{"formula": "Li12BiSb3", "sg": "Pm-3m", "xc": "DFT (PBEsol)", "electron effective mass [m_0]": 0.32}
{"formula": "Li2InGaSe4", "sg": "I-4", "xc": "TASK", "electron effective mass [m_0]": 0.39}
{"formula": "SrCaSn2N4", "sg": "P4mm", "xc": "r2SCAN+D3(BJ)-ATM", "electron effective mass [m_0]": 0.25}
{"formula": "Na2TaBiO6", "sg": "R3", "xc": "DFT (PBEsol)", "electron effective mass [m_0]": 0.49}
{"formula": "Ca5Au2O8", "sg": "I4/mmm", "xc": "r2SCAN+rVV10", "electron effective mass [m_0]": 0.53}
{"formula": "Sc2Te3", "sg": "R-3c", "xc": "r2SCAN meta-GGA", "remark": "doubtful", "electron effective mass [m_0]": 0.75}
{"formula": "KNaCdTe2", "sg": "I-4m2", "xc": "vdW-DF3-opt1", "electron effective mass [m_0]": 0.14}
{"formula": "MgAl2Te4", "sg": "P-42m", "xc": "DFT-LDA", "electron effective mass [m_0]": 0.25}
{"formula": "BaCa2SiO5", "sg": "P-42m", "xc": "r2SCAN meta-GGA", "electron effective mass [m_0]": 0.44}
{"formula": "SrInAlTe2Se2", "sg": "Pnc2", "xc": "TASK", "electron effective mass [m_0]": 0.26}
{"formula": "Rb2SeI4", "sg": "I4/mmm", "xc": "AK13", "electron effective mass [m_0]": 1.04}
{"formula": "BaAg2SiSeS3", "sg": "Cm", "xc": "DFT (PBEsol)", "electron effective mass [m_0]": 0.20}
{"formula": "SnCd2Zn3Te6", "sg": "P3m1", "xc": "DFT-LDA", "electron effective mass [m_0]": 0.89}
{"formula": "Sr6SnS8", "sg": "Fm-3m", "xc": "TM", "electron effective mass [m_0]": 0.36}
{"formula": "Ba3Ca3BiSb2H3", "sg": "R32", "xc": "AM05", "electron effective mass [m_0]": 0.29}
{"formula": "Sr2CdO3", "sg": "Immm", "xc": "DFT-LDA", "electron effective mass [m_0]": 0.30}
{"formula": "Sc3InGaN5", "sg": "Imm2", "xc": "DFT-LDA", "remark": "doubtful", "electron effective mass [m_0]": 0.44}
{"formula": "Ag3SeF", "sg": "R3", "xc": "DFT (PBEsol)", "electron effective mass [m_0]": 0.78}
{"formula": "AgCd2InSe4", "sg": "Cm", "xc": "HSE06 hybrid DFT", "electron effective mass [m_0]": 0.10}
{"formula": "Sr2LuBiO6", "sg": "Fm-3m", "xc": "r2SCAN meta-GGA", "electron effective mass [m_0]": 0.32}
{"formula": "Cs2HgSnS4", "sg": "C2", "xc": "r2SCAN meta-GGA", "electron effective mass [m_0]": 0.43}
{"formula": "CsRbH2Te2", "sg": "Pm", "xc": "HSE06 hybrid DFT", "electron effective mass [m_0]": 0.38}
{"formula": "Mg2Hg4Se3S3", "sg": "P1", "xc": "DFT (PBEsol)", "electron effective mass [m_0]": 0.06}
{"formula": "Na2CaSbH", "sg": "P4/mmm", "xc": "vdW-DF2", "electron effective mass [m_0]": 0.37}